Calculated properties

According to r²SCAN, Sc-doped InGaZnO4 (R3m, 11.1% of Ga sites substituted, 1.4×10²¹ cm⁻³) (Ga/Zn layer-ordered crystal, charge-neutral dopants repeated periodically, cell at the pristine-host r2SCAN lattice, dopant site symmetry m (Cs)) (remark: not checked against measurements; the cell's shape limits the site symmetry) has a ⟨dNN⟩ around Sc of 2.028 Å, a length of the shortest bond to scandium of 1.999 Å, a longest Sc nearest-neighbor bond length of 2.078 Å, a Sc off-center displacement of 0.03 Å and an average bond length of the replaced host atom before doping of 1.932 Å.